r2SCAN's bands fitted to HSE06's (with spin-orbit coupling) gives InCdAgS₃ in Cm a band gap of the bands used, in HSE06 with spin-orbit coupling of 1.25 eV.

r2SCAN's bands fitted to HSE06's (with spin-orbit coupling) gives HgGaAlSe4 in I-4 a band gap of the bands used, in HSE06 with spin-orbit coupling of 2.01 eV.

r2SCAN's bands fitted to HSE06's (with spin-orbit coupling) gives CsSbS₂ in P2₁/c a band gap of the bands used, in HSE06 with spin-orbit coupling of 2.59 eV.

r2SCAN's bands fitted to HSE06's (with spin-orbit coupling) predicts that In₄Se₃ in Pnnm (temperature: 300, bands: hse06, carriers: holes, doping: 19) has a band gap of the bands used, in HSE06 with spin-orbit coupling of 0.59 eV.

r2SCAN's bands fitted to HSE06's (with spin-orbit coupling) predicts that AlKSb₄ in Pnma has a band gap of the bands used, in HSE06 with spin-orbit coupling of 0.66 eV.

r2SCAN's bands fitted to HSE06's (with spin-orbit coupling) predicts that SrY2O4 in Pnma has a band gap of the bands used, in HSE06 with spin-orbit coupling of 5.31 eV.

r2SCAN's bands fitted to HSE06's (with spin-orbit coupling) gives stannite InZn₂CuS₄ in I4̄2m a band gap of the bands used, in HSE06 with spin-orbit coupling of 2.20 eV.

r2SCAN's bands fitted to HSE06's (with spin-orbit coupling) predicts that Mg₄Se₃S in R3m has a band gap of the bands used, in HSE06 with spin-orbit coupling of 3.56 eV.

r2SCAN's bands fitted to HSE06's (with spin-orbit coupling) predicts that BeTe in F-43m has a band gap of the bands used, in HSE06 with spin-orbit coupling of 2.36 eV.

r2SCAN's bands fitted to HSE06's (with spin-orbit coupling) gives Zn₅Se₄S in R3m a band gap of the bands used, in HSE06 with spin-orbit coupling of 2.42 eV.

r2SCAN's bands fitted to HSE06's (with spin-orbit coupling) predicts that ZnLuCsTe₃ in Cmcm has a band gap of the bands used, in HSE06 with spin-orbit coupling of 1.81 eV.

r2SCAN's bands fitted to HSE06's (with spin-orbit coupling) gives K2ZrSe3 in Cmc21 a band gap of the bands used, in HSE06 with spin-orbit coupling of 2.25 eV.

r2SCAN's bands fitted to HSE06's (with spin-orbit coupling) gives NiNaIO₆ in P312 a band gap of the bands used, in HSE06 with spin-orbit coupling of 3.19 eV.

r2SCAN's bands fitted to HSE06's (with spin-orbit coupling) predicts that chalcopyrite CdSiAs₂ has a band gap of the bands used, in HSE06 with spin-orbit coupling of 1.43 eV.

r2SCAN's bands fitted to HSE06's (with spin-orbit coupling) gives CuMg2GaSe4 in I-4 (temperature: 600, bands: hse06, carriers: electrons, doping: 19) a band gap of the bands used, in HSE06 with spin-orbit coupling of 2.14 eV.

r2SCAN's bands fitted to HSE06's (with spin-orbit coupling) predicts that CdBi₄Te₇ in P3̄m1 has a band gap of the bands used, in HSE06 with spin-orbit coupling of 0.13 eV.